Computed values

DFT-HSE06 predicts that TaWMo2N4 (space group Pmm2) has a N(E) within ~0.2 eV of E<sub>F</sub> of 0.388 states/eV per atom.
DFT-r2SCAN predicts that GaAsTe<sub>2</sub> (space group No. 166) has a N(E) within ~0.2 eV of E<sub>F</sub> of 0.184 states/eV per atom and a mean Fermi velocity ⟨v<sub>F</sub>⟩ of 5.463 10⁵ m/s.
DFT-r2SCAN gives YCoBN (space group No. 129) a N(E) within ~0.2 eV of E<sub>F</sub> of 0.245 states/eV per atom.
PBEsol+SOC gives NaScO2 (space group R-3m) (at 12 GPa) a N(E) within ~0.2 eV of E<sub>F</sub> of 0.830 states/eV per atom.
DFT (LDA) gives MgZrZn (space group No. 129) a N(E) within ~0.2 eV of E<sub>F</sub> of 0.545 states/eV per atom.
DFT-HSE06 predicts that Ti2VB6 (space group P6/mmm) has a N(E) within ~0.2 eV of E<sub>F</sub> of 0.223 states/eV per atom.
r2SCAN+rVV10 predicts that Mn<sub>2</sub>AlGe (space group No. 107) (using the Mn<sub>2</sub>GaGe cell parameters) (remark: doubtful: the cells may be in different spin or electronic states, so their differences needn't come from the stated change) has a N(E) within ~0.2 eV of E<sub>F</sub> of 0.712 states/eV per atom and a mean Fermi velocity ⟨v<sub>F</sub>⟩ of 1.785 10⁵ m/s.
DFT-r2SCAN predicts that HfPt<sub>3</sub>B (space group No. 221) (using the HfRh<sub>3</sub>B cell parameters) has a N(E) within ~0.2 eV of E<sub>F</sub> of 0.680 states/eV per atom.
DFT-HSE06 gives Ba<sub>2</sub>Pt<sub>2</sub>RhAuB<sub>4</sub> (space group No. 21) a N(E) within ~0.2 eV of E<sub>F</sub> of 0.245 states/eV per atom, a G<sub>VRH</sub> of 47.97 GPa, a Hill Young's modulus E<sub>H</sub> of 121.6 GPa, a Poisson's ratio ν<sub>H</sub> in the Hill approximation of 0.268, a longitudinal wave velocity of the polycrystalline aggregate of 4.014 km s⁻¹ and a polycrystalline shear wave velocity of 2.261 km s⁻¹.
rSCAN gives Ba<sub>2</sub>IrCu (space group No. 160) a N(E) within ~0.2 eV of E<sub>F</sub> of 0.470 states/eV per atom and a mean Fermi velocity ⟨v<sub>F</sub>⟩ of 3.024 10⁵ m/s.
LAK gives CdLaYAl (space group No. 216) a N(E) within ~0.2 eV of E<sub>F</sub> of 0.643 states/eV per atom and a mean Fermi velocity ⟨v<sub>F</sub>⟩ of 3.788 10⁵ m/s.
PBEsol+SOC gives MnFe<sub>2</sub>Al<sub>3</sub> (space group No. 123) (P = 4 GPa) a N(E) within ~0.2 eV of E<sub>F</sub> of 0.950 states/eV per atom, a largest local magnetic moment (spin contribution) of 2.077 μB and a magnitude of the largest atomic orbital magnetic moment of 0.042 μB.
DFT-r2SCAN gives Ru<sub>2</sub>AlSi<sub>2</sub> (space group No. 164) a N(E) within ~0.2 eV of E<sub>F</sub> of 0.563 states/eV per atom.
AM05 gives LaZrCo<sub>2</sub>Si<sub>2</sub> (space group No. 164) a N(E) within ~0.2 eV of E<sub>F</sub> of 0.815 states/eV per atom.
DFT-PBEsol gives ordered W<sub>0.4</sub>Mo<sub>0.6</sub>C (space group No. 187) a N(E) within ~0.2 eV of E<sub>F</sub> of 0.193 states/eV per atom, a G<sub>VRH</sub> of 279.7 GPa, a Hill Young's modulus E<sub>H</sub> of 676.3 GPa, an elastic constant C<sub>11</sub> of 699.1 GPa, an elastic constant C<sub>12</sub> of 218.7 GPa and an elastic constant C<sub>13</sub> of 183.5 GPa.
AM05 gives Cu<sub>2</sub>Ga<sub>3</sub> (space group No. 164) (+1.5% [0001] uniaxial strain) a N(E) within ~0.2 eV of E<sub>F</sub> of 0.365 states/eV per atom, a strain energy E<sub>s</sub> of 1.436 meV/atom and a σ (uniaxial, tension positive) of 1.818 GPa.
SCAN predicts that YLaSi2 (space group Amm2) has a N(E) within ~0.2 eV of E<sub>F</sub> of 0.663 states/eV per atom and a mean Fermi velocity ⟨v<sub>F</sub>⟩ of 3.244 10⁵ m/s.
HISS+SOC gives Cu<sub>4</sub>SnSb (space group No. 123) a N(E) within ~0.2 eV of E<sub>F</sub> of 0.226 states/eV per atom.
DFT-r2SCAN predicts that Mo<sub>2</sub>RhAl (space group No. 123) has a N(E) within ~0.2 eV of E<sub>F</sub> of 0.575 states/eV per atom and a mean Fermi velocity ⟨v<sub>F</sub>⟩ of 3.682 10⁵ m/s.
TM predicts that Ga<sub>4</sub>NP<sub>2</sub>Sb (space group No. 156) (+2% strain along the [1-100] axis, no transverse cell relaxation) has a N(E) within ~0.2 eV of E<sub>F</sub> of 0.106 states/eV per atom.
AM05+SOC gives LaPtZnAl<sub>2</sub> (space group No. 107) (using the SrPtZnAl<sub>2</sub> cell parameters) a N(E) within ~0.2 eV of E<sub>F</sub> of 0.604 states/eV per atom.
MS2 predicts that Lu2PtAl3 (space group R-3m) has a N(E) within ~0.2 eV of E<sub>F</sub> of 0.552 states/eV per atom.
DFT-PBEsol gives Al<sub>5</sub>Sn (space group No. 65) a N(E) within ~0.2 eV of E<sub>F</sub> of 0.425 states/eV per atom, an orientationally averaged unscreened plasma frequency of 11.44 eV and an orientationally averaged ρλ figure of merit of 5.597 10⁻¹⁶ Ω m².
SOGGA gives La<sub>2</sub>Cu (space group No. 164) a N(E) within ~0.2 eV of E<sub>F</sub> of 1.046 states/eV per atom, a c-axis Drude plasma frequency of 4.122 eV and a ρλ along the c-axis of 12.65 10⁻¹⁶ Ω m².